First-principles data

Formula & System & Functional & Remark & Lowest unoccupied level of the slab (after the step, with any gaseous product gone, relative to vacuum) [eV] \\
\hline
Si(100)-(2×1) fully terminated by H–Si–Si–OH dimers, all oriented the same way along the row & reaction O-H* + MgCp2 → O-Mg(C5H5)* + CpH (first ligand exchange), periodic cell with a 1.18 nm² cross section & HSE06-D3(BJ)//r2SCAN+rVV10 & its k-points omit Γ, so the gap may be too wide & -3.51 \\